Relaxed structures from a DFT study of a regular Hf-O bond near the interface of amorphous HfO2 on monolayer MoS2

They can include metastable forms and reference structures, such as a clean host or a free molecule. Learned potentials proposed many of the starting structures, and made any amorphous part.

A reaction's end (H10Hf46Mo16O96S32), relaxed in r2SCAN+rVV10:
200
Lattice="12.6898 0 0 0 10.9897 0 0 0 19.6023" pbc="T T T"
S 7.79 1.373 1.442
S 10.977 6.847 1.433
S 12.575 9.621 1.429
S 1.459 1.366 1.475
S 4.614 1.377 1.467
S 10.987 1.375 1.478
S 3.031 4.117 1.503
S 6.2 4.122 1.462
S 9.398 4.101 1.463
S 12.572 4.102 1.466
S 1.46 6.847 1.458
S 4.599 6.869 1.507
S 7.783 6.861 1.455
S 3.056 9.616 1.451
S 6.216 9.615 1.482
S 9.399 9.637 1.462
Mo 3.041 0.449 3.028
Mo 12.563 0.438 3.026
Mo 6.215 0.458 3.017
Mo 9.38 0.465 3.011
Mo 1.454 3.194 3.048
Mo 4.629 3.209 3.032
Mo 7.795 3.204 3.005
Mo 10.98 3.204 3.034
Mo 9.38 5.947 2.997
Mo 12.561 5.941 3.012
Mo 6.209 5.95 3.028
Mo 1.454 8.683 2.991
Mo 4.633 8.695 3.03
Mo 7.801 8.693 3.012
Mo 10.993 8.688 2.982
Mo 3.033 5.947 3.052
S 10.959 6.861 4.539
S 3.029 9.572 4.547
S 9.405 9.592 4.529
S 12.571 9.581 4.55
S 1.44 1.351 4.583
S 4.644 1.381 4.566
S 7.793 1.38 4.57
S 10.951 1.361 4.583
S 3.047 4.115 4.615
S 6.224 4.121 4.581
S 9.378 4.126 4.571
S 12.557 4.128 4.591
S 1.441 6.869 4.585
S 4.633 6.866 4.601
S 7.807 6.867 4.569
S 6.225 9.615 4.589
H 3.072 0.635 6.262
H 3.295 10.907 6.366
H 8.973 10.091 6.687
H 11.22 7.493 6.968
H 8.96 3.426 7.164
O 11.84 10.671 7.244
O 2.475 2.24 7.338
O 11.993 2.578 7.338
O 9.083 10.786 7.346
H 6.223 5.463 7.419
O 12.095 7.557 7.37
Hf 10.658 1.194 7.538
O 6.674 6.317 7.538
O 1.495 4.809 7.64
O 3.579 6.605 7.673
O 5.269 3.889 7.804
O 8.882 2.82 7.92
O 4.254 9.801 7.903
O 1.854 9.824 8.016
O 5.11 1.113 8.291
Hf 3.508 4.692 8.287
Hf 3.036 0.606 8.377
Hf 0.924 2.911 8.399
O 10.963 5.004 8.358
Hf 12.616 9.33 8.42
O 7.508 8.98 8.501
Hf 0.032 5.873 8.589
Hf 6.541 2.613 8.669
Hf 3.198 8.226 8.664
Hf 5.927 10.222 8.882
O 1.227 7.556 9.085
O 7.449 0.687 9.261
O 0.992 1.138 9.308
Hf 7.147 7.034 9.267
O 10.42 0.728 9.438
O 9.066 6.447 9.441
O 10.654 8.861 9.425
Hf 9.046 10.065 9.416
O 7.425 4.427 9.567
Hf 9.559 4.413 9.629
O 5.252 8.073 9.601
O 2.913 3.204 9.66
O 0.519 4.305 9.929
O 3.652 5.553 10.18
O 3.115 0.208 10.37
O 0.373 9.745 10.382
O 5.906 2.555 10.536
O 12.141 6.577 10.482
O 11.082 3.203 10.596
O 3.006 8.307 10.787
O 5.735 10.588 10.811
O 8.392 8.555 10.868
O 8.518 2.669 11.016
Hf 10.161 7.369 10.959
O 6.457 6.229 11.118
Hf 1.122 0.546 11.214
Hf 0.817 7.982 11.201
Hf 10.269 1.576 11.329
Hf 4.573 6.974 11.31
O 8.834 10.945 11.324
Hf 7.064 1.079 11.437
O 10.204 5.352 11.396
Hf 2.906 4.018 11.491
Hf 6.804 4.175 11.572
Hf 12.149 4.697 11.669
Hf 3.981 10.194 11.891
O 1.46 5.432 12.002
O 1.735 2.319 12.128
O 12 0.776 12.222
O 11.585 8.296 12.153
O 4.851 4.26 12.314
O 5.19 8.608 12.507
O 2.006 10.247 12.508
Hf 8.213 9.311 12.779
O 8.161 4.69 13.046
O 9.236 7.408 13.005
O 4.473 0.627 13.093
O 6.819 2.444 13.052
O 1.458 7.896 13.058
O 3.708 6.558 13.151
O 7.088 10.894 13.192
O 9.765 1.707 13.31
O 12.256 3.592 13.397
O 9.905 9.851 13.545
O 2.75 4.033 13.721
O 12.145 6.166 13.66
Hf 1.751 6.088 14.01
Hf 11.016 7.958 14.08
Hf 11.137 0.371 14.157
Hf 1.28 2.609 14.166
O 5.986 5.971 14.208
Hf 8.5 3.029 14.296
Hf 8.017 6.301 14.401
Hf 4.98 7.757 14.35
O 7.149 8.335 14.409
Hf 1.558 9.467 14.407
Hf 5.86 0.901 14.466
Hf 4.611 4.478 14.466
O 12.209 9.602 14.581
O 1.667 0.552 14.691
O 3.516 9.115 14.852
O 9.957 6.182 15.147
O 4.753 2.515 15.154
Hf 11.528 4.794 15.186
O 0.9 4.583 15.343
O 12.406 1.773 15.372
O 1.33 7.549 15.401
O 10.148 3.284 15.482
O 7.77 4.539 15.517
O 3.413 5.86 15.487
O 7.489 1.804 15.554
O 5.673 10.321 15.686
O 10.144 0.554 15.833
O 9.871 8.731 15.892
O 2.222 2.607 16.132
O 11.948 6.579 16.414
O 5.214 7.82 16.377
O 7.813 6.938 16.478
O 5.253 4.515 16.617
Hf 7.056 8.908 16.593
Hf 1.238 0.733 16.739
O 1.602 9.689 16.668
Hf 3.864 9.531 16.861
Hf 11.185 2.108 17.057
Hf 4.195 2.473 17.112
Hf 10.126 7.127 17.114
O 11.793 4.11 17.178
O 8.041 10.548 17.181
O 3.304 0.544 17.318
Hf 1.184 4.003 17.311
Hf 7.169 5.082 17.333
Hf 0.782 7.749 17.262
O 12.032 0.137 17.433
Hf 10.217 10.201 17.375
Hf 7.712 1.57 17.522
Hf 3.771 6.011 17.455
O 3.035 7.932 17.82
O 5.766 1.589 17.936
O 1.586 5.945 17.858
O 11.552 8.482 17.95
O 0.502 2.232 18.034
O 3.213 4.022 18.059
O 9.71 1.291 18.216
O 7.801 3.453 18.158
O 9.139 5.67 18.23
O 8.88 8.511 18.248
O 5.618 9.454 18.152
O 5.655 6.133 18.502
H 5.815 10.326 18.527
H 9.52 4.877 18.626
H 5.818 6.976 18.943
H 8.732 8.312 19.177

A reaction's end (H10Hf46Mo16O96S32), relaxed in r2SCAN+rVV10:
200
Lattice="12.6898 0 0 0 10.9897 0 0 0 19.6023" pbc="T T T"
S 10.901 6.968 1.444
S 12.504 9.753 1.443
S 1.38 1.491 1.487
S 4.547 1.501 1.484
S 7.713 1.496 1.474
S 10.91 1.502 1.504
S 2.964 4.245 1.511
S 6.131 4.236 1.487
S 9.321 4.218 1.492
S 12.49 4.227 1.48
S 1.387 6.985 1.464
S 4.534 7.006 1.509
S 7.709 6.982 1.466
S 2.983 9.746 1.457
S 6.134 9.755 1.503
S 9.318 9.768 1.466
Mo 2.968 0.571 3.035
Mo 6.134 0.586 3.049
Mo 9.303 0.587 3.035
Mo 12.488 0.565 3.046
Mo 1.379 3.324 3.05
Mo 4.553 3.325 3.05
Mo 7.721 3.326 3.037
Mo 6.134 6.076 3.039
Mo 9.304 6.07 3.014
Mo 12.49 6.07 3.021
Mo 1.394 8.821 3.005
Mo 4.549 8.832 3.045
Mo 7.724 8.817 3.018
Mo 10.916 8.813 2.984
Mo 10.906 3.33 3.061
Mo 2.963 6.084 3.052
S 10.886 6.991 4.546
S 9.329 9.705 4.533
S 1.383 1.47 4.593
S 4.538 1.485 4.609
S 7.717 1.501 4.603
S 10.879 1.481 4.611
S 6.142 4.247 4.6
S 2.975 4.257 4.612
S 9.304 4.255 4.598
S 12.491 4.258 4.606
S 1.377 7.003 4.59
S 4.555 7.001 4.607
S 7.729 6.995 4.58
S 2.959 9.742 4.6
S 6.151 9.734 4.607
S 12.496 9.699 4.555
H 2.899 0.316 6.291
H 2.548 2.349 6.399
H 8.996 10.095 6.681
H 11.257 7.47 6.901
H 8.998 3.407 7.167
O 11.868 10.662 7.242
O 12.112 7.529 7.346
O 2.671 2.465 7.351
O 12.07 2.549 7.394
H 6.246 5.423 7.426
O 9.12 10.771 7.357
Hf 10.691 1.189 7.539
O 6.691 6.282 7.543
O 1.473 4.781 7.665
O 3.583 6.548 7.662
O 5.296 3.855 7.814
O 8.928 2.79 7.916
O 4.285 9.732 7.872
O 1.876 9.7 7.991
Hf 3.089 0.479 8.196
O 5.133 1.062 8.245
Hf 3.529 4.647 8.275
O 10.963 4.969 8.352
Hf 12.633 9.298 8.392
Hf 0.922 2.944 8.534
O 7.531 8.951 8.492
Hf 0.015 5.87 8.578
Hf 6.567 2.57 8.664
Hf 3.214 8.169 8.662
Hf 5.947 10.185 8.868
O 1.239 7.5 9.099
O 1.12 1.072 9.187
O 7.47 0.656 9.252
Hf 7.168 7.01 9.264
O 10.455 0.701 9.434
O 9.08 6.407 9.445
O 10.671 8.821 9.412
Hf 9.074 10.036 9.408
O 7.449 4.373 9.56
Hf 9.573 4.374 9.636
O 5.271 8.034 9.601
O 2.872 3.178 9.658
O 0.491 4.296 9.952
O 3.697 5.487 10.176
O 3.15 0.053 10.282
O 0.383 9.719 10.351
O 5.922 2.511 10.528
O 12.144 6.55 10.486
O 11.104 3.171 10.603
O 3.022 8.23 10.788
O 5.779 10.541 10.802
O 8.409 8.523 10.863
O 8.543 2.63 11.015
Hf 10.174 7.336 10.958
Hf 1.197 0.487 11.141
O 6.487 6.185 11.111
Hf 0.827 7.958 11.19
Hf 10.309 1.534 11.331
Hf 4.598 6.919 11.308
O 8.866 10.91 11.317
Hf 7.093 1.039 11.431
O 10.21 5.319 11.404
Hf 2.944 3.974 11.507
Hf 6.831 4.13 11.568
Hf 12.148 4.681 11.709
Hf 4.013 10.135 11.852
O 1.485 5.369 12.005
O 1.776 2.259 12.097
O 11.603 8.269 12.149
O 12.052 0.733 12.189
O 4.885 4.222 12.319
O 5.22 8.558 12.493
O 2.028 10.205 12.475
Hf 8.238 9.273 12.776
O 6.842 2.401 13.046
O 8.18 4.646 13.048
O 9.258 7.37 13.004
O 1.474 7.847 13.045
O 4.499 0.576 13.06
O 3.734 6.511 13.154
O 7.117 10.856 13.187
O 9.8 1.667 13.306
O 12.277 3.532 13.393
O 9.933 9.811 13.54
O 12.151 6.108 13.632
O 2.781 3.974 13.714
Hf 1.782 6.043 14.007
Hf 11.178 0.33 14.137
Hf 1.309 2.55 14.146
Hf 11.037 7.92 14.077
O 6.009 5.931 14.213
Hf 8.521 2.982 14.295
Hf 5.012 7.721 14.343
Hf 5.871 0.854 14.45
Hf 8.042 6.258 14.403
O 7.173 8.294 14.405
Hf 1.586 9.422 14.387
Hf 4.639 4.436 14.475
O 12.239 9.56 14.57
O 1.699 0.503 14.672
O 3.539 9.067 14.841
O 9.98 6.136 15.145
O 4.778 2.468 15.151
Hf 11.549 4.747 15.184
O 0.922 4.537 15.327
O 12.437 1.723 15.36
O 1.35 7.503 15.387
O 7.508 1.755 15.545
O 10.171 3.237 15.478
O 7.794 4.496 15.519
O 3.425 5.799 15.49
O 5.69 10.273 15.673
O 10.182 0.503 15.816
O 9.907 8.682 15.883
O 2.248 2.559 16.114
O 11.975 6.531 16.402
O 5.232 7.774 16.369
O 7.837 6.901 16.481
O 5.277 4.473 16.615
Hf 7.073 8.866 16.592
Hf 1.263 0.686 16.725
O 1.628 9.643 16.651
Hf 3.884 9.482 16.853
Hf 11.212 2.059 17.047
Hf 4.217 2.421 17.11
Hf 10.158 7.085 17.113
O 11.819 4.063 17.169
O 8.066 10.502 17.166
O 3.327 0.497 17.308
Hf 1.212 3.955 17.295
Hf 7.19 5.041 17.336
Hf 0.811 7.704 17.255
O 12.061 0.093 17.425
Hf 10.246 10.159 17.364
Hf 7.732 1.524 17.514
Hf 3.791 5.961 17.458
O 3.053 7.885 17.81
O 5.788 1.537 17.93
O 1.61 5.895 17.854
O 11.593 8.437 17.938
O 0.529 2.186 18.018
O 3.234 3.967 18.054
O 5.641 9.4 18.146
O 9.733 1.243 18.199
O 7.819 3.408 18.151
O 9.162 5.629 18.225
O 8.933 8.479 18.254
O 5.665 6.082 18.51
H 5.835 10.263 18.544
H 9.541 4.842 18.634
H 5.826 6.905 18.988
H 8.79 8.283 19.185

A reaction's end (H10Hf46Mo16O96S32), relaxed in r2SCAN+rVV10:
200
Lattice="12.6898 0 0 0 10.9897 0 0 0 19.6023" pbc="T T T"
S 4.109 1.584 1.429
S 2.493 4.311 1.421
S 0.914 7.08 1.399
S 4.115 7.082 1.414
S 2.521 9.837 1.409
S 12.021 9.85 1.428
S 0.911 1.566 1.453
S 7.302 1.592 1.48
S 10.451 1.605 1.536
S 5.708 4.312 1.453
S 8.875 4.318 1.519
S 12.003 4.313 1.463
S 7.3 7.081 1.46
S 10.441 7.063 1.46
S 5.694 9.851 1.466
S 8.859 9.871 1.478
Mo 2.514 6.169 2.945
Mo 2.515 0.668 2.989
Mo 5.693 0.677 3.014
Mo 12.045 0.655 3.04
Mo 0.917 3.405 2.998
Mo 4.094 3.416 2.983
Mo 7.276 3.415 3.044
Mo 5.689 6.165 2.987
Mo 8.862 6.165 3.041
Mo 12.044 6.162 2.999
Mo 0.934 8.909 2.96
Mo 4.1 8.914 2.98
Mo 7.264 8.911 3.006
Mo 10.459 8.905 2.993
Mo 8.861 0.679 3.066
Mo 10.456 3.425 3.087
S 4.095 1.584 4.541
S 2.495 4.36 4.502
S 0.962 7.083 4.522
S 4.089 7.08 4.524
S 2.514 9.82 4.536
S 8.856 9.787 4.542
S 12.057 9.783 4.537
S 0.949 1.575 4.567
S 7.253 1.585 4.611
S 10.463 1.564 4.642
S 5.663 4.35 4.555
S 8.847 4.348 4.625
S 12.069 4.356 4.593
S 7.252 7.088 4.567
S 10.465 7.084 4.568
S 5.672 9.823 4.565
H 4.054 3.674 6.361
H 3.519 3.171 6.576
H 8.995 10.073 6.703
H 11.352 7.363 7.03
O 2.457 1.841 7.188
H 9.105 3.357 7.186
O 12.141 2.533 7.35
O 12.049 10.629 7.301
O 12.242 7.447 7.395
O 9.294 10.695 7.375
H 6.477 5.379 7.496
Hf 10.827 1.13 7.553
O 1.711 4.684 7.641
O 6.899 6.256 7.572
O 3.77 6.57 7.633
O 4.418 9.743 7.85
O 9.046 2.751 7.945
O 5.555 3.914 7.94
O 2.023 9.711 8.014
O 5.286 1.055 8.264
Hf 3.747 4.689 8.293
Hf 3.199 0.445 8.353
Hf 1.122 2.783 8.353
O 11.157 4.921 8.382
Hf 0.078 9.226 8.434
O 7.674 8.929 8.497
Hf 0.238 5.758 8.594
Hf 6.749 2.535 8.703
Hf 3.379 8.158 8.665
Hf 6.092 10.167 8.871
O 1.421 7.446 9.081
O 7.624 0.602 9.275
Hf 7.34 6.995 9.297
O 1.134 1.065 9.351
O 9.254 6.375 9.449
O 10.831 8.791 9.438
Hf 9.218 9.995 9.428
O 10.572 0.664 9.453
O 3.119 3.114 9.546
O 7.634 4.349 9.622
Hf 9.745 4.34 9.65
O 5.413 8.016 9.596
O 0.742 4.189 9.951
O 3.78 5.506 10.181
O 3.278 0.116 10.355
O 0.56 9.636 10.386
O 12.318 6.483 10.471
O 6.084 2.473 10.558
O 11.257 3.126 10.611
O 3.178 8.23 10.795
O 5.907 10.517 10.805
O 8.559 8.47 10.866
O 8.687 2.572 11.041
Hf 10.344 7.29 10.967
O 6.62 6.165 11.12
Hf 1.279 0.449 11.226
Hf 1.006 7.869 11.203
Hf 10.438 1.5 11.343
Hf 4.736 6.895 11.326
O 9.005 10.859 11.342
Hf 3.03 3.925 11.426
O 10.386 5.277 11.415
Hf 7.233 1 11.46
Hf 6.964 4.104 11.586
Hf 12.329 4.613 11.669
Hf 4.156 10.119 11.884
O 1.633 5.382 11.991
O 1.905 2.238 12.107
O 12.167 0.689 12.232
O 11.77 8.204 12.156
O 4.985 4.21 12.272
O 5.368 8.537 12.501
O 2.195 10.172 12.52
Hf 8.39 9.235 12.782
O 9.411 7.333 13.008
O 4.662 0.557 13.079
O 6.979 2.379 13.07
O 8.332 4.618 13.054
O 1.632 7.823 13.064
O 3.884 6.498 13.173
O 7.267 10.819 13.211
O 9.937 1.631 13.326
O 12.438 3.516 13.395
O 10.083 9.768 13.55
O 2.908 3.963 13.683
O 12.325 6.09 13.67
Hf 1.922 6.012 14.013
Hf 11.194 7.881 14.085
Hf 11.311 0.292 14.166
Hf 1.458 2.535 14.159
O 6.158 5.891 14.204
Hf 8.673 2.959 14.304
Hf 4.765 4.409 14.446
Hf 8.193 6.227 14.412
Hf 5.165 7.693 14.35
O 7.326 8.258 14.41
Hf 1.736 9.39 14.411
Hf 6.027 0.834 14.472
O 12.386 9.525 14.585
O 1.843 0.481 14.686
O 3.696 9.045 14.852
O 4.92 2.452 15.148
Hf 11.703 4.723 15.193
O 10.134 6.115 15.154
O 1.073 4.504 15.342
O 12.58 1.699 15.368
O 1.51 7.472 15.407
O 10.322 3.214 15.486
O 7.952 4.474 15.533
O 3.565 5.75 15.495
O 7.661 1.732 15.558
O 5.848 10.243 15.686
O 10.316 0.478 15.837
O 10.052 8.659 15.904
O 2.404 2.539 16.125
O 12.128 6.5 16.423
O 5.385 7.74 16.372
O 7.99 6.878 16.498
O 5.426 4.446 16.62
Hf 7.23 8.84 16.593
Hf 1.418 0.662 16.732
O 1.778 9.62 16.663
Hf 4.04 9.458 16.857
Hf 11.362 2.036 17.053
Hf 4.369 2.407 17.114
Hf 10.312 7.058 17.127
O 11.971 4.036 17.181
O 8.216 10.47 17.194
O 3.48 0.471 17.309
Hf 1.367 3.934 17.309
Hf 7.327 5.018 17.342
Hf 0.965 7.677 17.273
O 12.211 0.07 17.434
Hf 10.4 10.13 17.382
Hf 7.878 1.498 17.522
Hf 3.94 5.936 17.462
O 3.205 7.865 17.809
O 5.931 1.501 17.927
O 1.766 5.871 17.875
O 0.684 2.164 18.023
O 11.752 8.41 17.952
O 3.392 3.944 18.072
O 5.811 9.353 18.149
O 9.88 1.226 18.209
O 7.941 3.382 18.166
O 9.314 5.592 18.228
O 9.113 8.455 18.288
O 5.798 6.077 18.519
H 6.009 10.214 18.547
H 9.698 4.795 18.611
H 5.967 6.924 18.953
H 8.999 8.255 19.222

A reaction's end (H10Hf46Mo16O96S32), relaxed in r2SCAN+rVV10:
200
Lattice="12.6898 0 0 0 10.9897 0 0 0 19.6023" pbc="T T T"
S 7.999 1.586 1.383
S 11.186 1.589 1.419
S 0.087 4.317 1.441
S 11.174 7.035 1.408
S 0.112 9.819 1.4
S 6.412 9.786 1.44
S 9.597 9.823 1.395
S 1.697 1.576 1.484
S 4.804 1.607 1.504
S 3.27 4.332 1.534
S 6.379 4.31 1.511
S 9.584 4.295 1.454
S 7.961 7.029 1.458
S 1.679 7.077 1.468
S 4.81 7.096 1.545
S 3.276 9.849 1.492
Mo 6.447 0.643 2.901
Mo 9.58 0.666 2.944
Mo 11.195 8.893 2.932
Mo 0.043 0.643 2.98
Mo 1.645 3.428 3.034
Mo 7.997 3.381 3
Mo 11.178 3.404 3.005
Mo 9.579 6.141 2.984
Mo 0.07 6.152 2.995
Mo 1.664 8.914 3.008
Mo 8.004 8.887 2.975
Mo 3.27 0.687 3.094
Mo 4.811 3.392 3.12
Mo 6.403 6.149 3.062
Mo 3.234 6.173 3.071
Mo 4.848 8.923 3.058
S 7.974 1.544 4.527
S 1.588 1.568 4.52
S 11.12 1.552 4.548
S 11.153 7.08 4.502
S 0.057 9.799 4.52
S 9.611 9.803 4.468
S 0.046 4.339 4.572
S 3.211 4.35 4.638
S 6.452 4.317 4.614
S 9.581 4.313 4.554
S 1.625 7.092 4.587
S 4.835 7.092 4.627
S 8.019 7.081 4.567
S 3.234 9.809 4.61
S 6.45 9.867 4.561
S 4.689 1.672 4.86
H 3.799 2.284 5.736
H 1.941 1.863 6.405
H 8.868 10.054 6.667
H 11.322 7.426 6.811
H 8.91 3.362 7.154
O 2.312 2.028 7.3
O 11.805 10.614 7.276
O 11.981 2.502 7.446
H 6.191 5.402 7.359
O 12.099 7.483 7.384
O 9.045 10.706 7.353
Hf 10.607 1.137 7.512
O 6.607 6.257 7.551
O 3.512 6.558 7.635
O 1.445 4.664 7.691
O 5.185 3.796 7.791
O 8.854 2.772 7.927
O 4.178 9.75 7.914
O 1.806 9.744 8.037
O 5.019 1.038 8.307
Hf 3.464 4.674 8.271
O 10.954 4.914 8.404
Hf 12.546 9.258 8.445
Hf 2.995 0.43 8.457
O 7.452 8.917 8.504
Hf 0.818 2.855 8.607
Hf 12.682 5.818 8.592
Hf 6.478 2.547 8.669
Hf 3.153 8.141 8.685
Hf 5.88 10.155 8.883
O 1.197 7.47 9.114
O 7.379 0.626 9.248
Hf 7.095 6.974 9.266
O 10.35 0.683 9.419
O 0.959 1.03 9.366
O 9.012 6.361 9.438
O 10.606 8.801 9.428
Hf 8.997 10.004 9.407
O 2.85 3.092 9.583
O 7.36 4.341 9.564
Hf 9.502 4.333 9.64
O 5.183 7.995 9.597
O 0.524 4.262 10.035
O 3.56 5.485 10.155
O 3.077 0.102 10.4
O 0.334 9.646 10.407
O 5.845 2.482 10.537
O 12.071 6.507 10.471
O 11.059 3.136 10.607
O 2.961 8.212 10.818
O 5.693 10.508 10.815
O 8.339 8.485 10.862
O 8.472 2.605 11.011
Hf 10.098 7.299 10.964
O 6.406 6.16 11.105
Hf 0.767 7.874 11.226
Hf 1.055 0.431 11.278
Hf 10.215 1.508 11.329
Hf 4.514 6.866 11.34
O 8.776 10.881 11.313
Hf 7.008 1.015 11.445
O 10.135 5.281 11.411
Hf 2.79 3.946 11.461
Hf 6.732 4.109 11.573
Hf 12.07 4.656 11.734
Hf 3.957 10.09 11.926
O 1.4 5.412 12.02
O 1.674 2.241 12.115
O 11.935 0.691 12.227
O 11.524 8.21 12.156
O 4.754 4.244 12.261
O 5.174 8.513 12.501
O 1.982 10.162 12.538
Hf 8.144 9.236 12.781
O 6.749 2.389 13.046
O 8.094 4.622 13.043
O 9.172 7.337 13.005
O 4.441 0.542 13.096
O 1.379 7.831 13.089
O 3.644 6.516 13.179
O 7.045 10.837 13.201
O 9.704 1.642 13.306
O 12.2 3.513 13.409
O 9.839 9.777 13.542
O 2.683 3.965 13.69
O 12.069 6.081 13.657
Hf 1.696 6.024 14.038
Hf 10.945 7.894 14.09
Hf 11.062 0.303 14.177
Hf 1.223 2.538 14.182
O 5.922 5.896 14.192
Hf 8.439 2.966 14.304
Hf 7.957 6.231 14.41
Hf 4.941 7.696 14.369
O 7.095 8.262 14.417
Hf 1.498 9.393 14.438
Hf 5.811 0.826 14.491
Hf 4.542 4.411 14.466
O 12.146 9.537 14.575
O 1.605 0.485 14.692
O 3.465 9.045 14.853
O 4.685 2.442 15.141
Hf 11.464 4.727 15.215
O 9.898 6.12 15.154
O 12.343 1.704 15.375
O 0.839 4.511 15.351
O 1.266 7.477 15.426
O 10.088 3.218 15.484
O 7.707 4.474 15.516
O 3.339 5.763 15.497
O 7.435 1.734 15.555
O 5.617 10.234 15.689
O 10.078 0.485 15.845
O 9.821 8.664 15.899
O 2.16 2.541 16.13
O 11.889 6.504 16.434
O 5.153 7.735 16.386
O 7.752 6.867 16.484
O 5.191 4.442 16.597
Hf 6.999 8.831 16.63
Hf 1.183 0.666 16.747
O 1.545 9.621 16.674
Hf 3.81 9.458 16.875
Hf 11.13 2.033 17.073
Hf 4.139 2.409 17.113
Hf 10.068 7.068 17.128
O 11.733 4.036 17.191
O 7.984 10.478 17.174
O 3.252 0.475 17.306
Hf 1.126 3.932 17.33
Hf 7.11 5.011 17.344
Hf 0.722 7.68 17.293
O 11.979 0.065 17.426
Hf 10.158 10.136 17.409
Hf 7.661 1.497 17.535
Hf 3.707 5.935 17.47
O 2.971 7.859 17.817
O 5.714 1.529 17.913
O 1.523 5.874 17.876
O 0.446 2.156 18.036
O 11.496 8.422 17.955
O 7.774 3.383 18.131
O 3.148 3.947 18.058
O 9.665 1.202 18.221
O 9.069 5.614 18.228
O 5.556 9.358 18.161
O 8.82 8.456 18.257
O 5.572 6.003 18.511
H 5.76 10.183 18.623
H 9.447 4.856 18.69
H 5.705 6.731 19.134
H 8.652 8.234 19.182
